First-principles data

Calculations on the gas-phase reaction Nb(tBu)F4 → NbF4 + tBu with PBE0-D3(BJ) yield a Nb-C distance to the leaving ligand in the reactant of 2.151 Å, a total Wiberg-Mayer bond order to the leaving ligand of 0.84, a relaxed force constant of the bond that breaks of 176 N/m, a Bader charge on the leaving ligand in the reactant of -0.21 e and an electronic dissociation energy to unrelaxed fragments of 285 kJ/mol.